Within vdW-DF-cx, tetragonal PbTiO$_2$S in P4/mmm is found to have a C33 of 198.2 GPa, a C44 of 38.27 GPa, a Poisson's ratio (Hill) of 0.275, a polycrystalline longitudinal elastic wave velocity v$_l$ of 5.671 km/s, a v$_t$ (polycrystal) of 3.161 km/s and a Debye temperature (elastic) of 422.7 K.
tetragonal LiNaTa$_2$O$_6$ in P4/mmm was studied in DFT-PBE, where its C33 equals 446.0 GPa, its C44 equals 70.74 GPa, its Poisson's ratio (Hill) equals 0.270, its polycrystalline longitudinal elastic wave velocity v$_l$ equals 7.231 km/s, its v$_t$ (polycrystal) equals 4.057 km/s and its Debye temperature (elastic) equals 578.9 K.
tetragonal Cd$_3$SSe$_2$ in I-4m2 was studied in DFT-PBEsol, where its C33 equals 67.08 GPa, its C44 equals 23.08 GPa, its Poisson's ratio (Hill) equals 0.368, its polycrystalline longitudinal elastic wave velocity v$_l$ equals 3.772 km/s, its v$_t$ (polycrystal) equals 1.721 km/s and its Debye temperature (elastic) equals 192.4 K.
trigonal Sc$_2$AlN$_3$ in P-3m1 was studied in optB86b-vdW, where its C33 equals 478.1 GPa, its C44 equals 145.5 GPa, its Poisson's ratio (Hill) equals 0.215, its polycrystalline longitudinal elastic wave velocity v$_l$ equals 10.04 km/s, its v$_t$ (polycrystal) equals 6.043 km/s and its Debye temperature (elastic) equals 912.8 K.